DFT results

Hg2 La1 Ni1 [Cmcm] by PBEsol with the coupling to phonons → Sommerfeld coefficient 5.43 mJ/(mol K²)
Cl6 Na1 Tl2 Y1 [Fm-3m] by r2SCAN+rVV10 → magnetic moment 0.00 Bohr magnetons per atom
Cu1 Mg4 Tl5 [P4/m] by PBEsol, quasi-harmonic to first order → mean linear thermal expansivity at 300 K calculated with the PBEsol functional 28.1 ×10⁻⁶ K⁻¹, average Grüneisen parameter at 300 K (PBEsol) 1.92, PBEsol temperature derivative of pressure at constant volume at 300 K 3.37 MPa/K
orthorhombic CaTiO3 [Pnma] by HSE06 → calculated E_g^dir 3.95 eV, ρ_calc 4.08 g/cm³; vs experiment: smallest direct gap 3.5 eV (orthorhombic perovskite, Gamma-Gamma, approximate), density 4044 kg/m³, or 4.044 g/cm³ (orthorhombic perovskite)